DFT results

[PBEsol] ScTlSe2 (R-3m), -3.6% axial strain in the [0001] direction (remark: without LO-TO splitting): top zone-centre optical mode = 259 cm-1